| Compound | Symmetry | Functional | Result |
|---|---|---|---|
| tetragonal Al4Au2LaGe | P4/nmm | DFT-r2SCAN | mean Bader charge (La) 1.53 e; mean Bader charge (Au) -3.29 e; mean Bader charge (Al) 1.73 e; mean Bader charge (Ge) -1.88 e |
| tetragonal Co2YLa2B2N3 | I4/mmm | DFT-r2SCAN | mean interband ε2 from 800 to 2500 nm 9.3 |
| Pt6GaBi | P4/mmm | DFT-r2SCAN | nearest neighbours (Pt–Ga) 2.74 Å; nearest neighbours (Pt–Pt) 2.74 Å; nearest neighbours (Pt–Bi) 2.85 Å |
| tetragonal In2Rh4CrMg | P4/mmm | DFT-r2SCAN | shear modulus 76.4 GPa; Young's modulus 199 GPa; Poisson ratio 0.30; density 9.70 g/cm³; hydrostatic bulk modulus 166 GPa; universal anisotropy index 0.70 |
| rhombohedral Zn15Ir2Y2 | R-3m | DFT-r2SCAN | states at the Fermi level per eV per atom of its element (Y 4d) 0.69; states at the Fermi level per eV per atom of its element (Ir 5d) 0.48; states at the Fermi level per eV per atom of its element (Zn 3d) 0.008 |
| rhombohedral Al2Mo3V3 | R32 | DFT-r2SCAN | volume 14.4 Å³/atom |
| orthorhombic InPd3Ca3 | Cmcm | DFT-r2SCAN | mean Bader basin volume (Ca) 14.9 Å³; mean Bader basin volume (Pd) 30.4 Å³; mean Bader basin volume (In) 27.0 Å³ |
| Cs2AuH | Cmcm | r2SCAN+rVV10 | electron mass (along c) 0.42 m_e; electron mass (along a) 0.51 m_e; electron mass (along b) 2.6 m_e |